Computed values

We ran r2SCAN meta-GGA on rhombohedral scandium aluminate (ScAlO3) (space group No. 167) and found that its hole mass (harmonic mean over directions) is 0.935 m_e.
We ran r2SCAN meta-GGA on triclinic Mg2Ag3PdAl4 (space group No. 1) and found that its calculated band gap is 0.00 eV.
When Ti2Fe (space group I4/mmm) (+1.5% biaxial strain in the (110) plane) is calculated with DFT (PBEsol), the volume is 13.9 Å³/atom.
When LaZnHfAs3 (space group P21/m) is calculated with DFT (PBEsol), the formation energy is -0.93 eV/atom.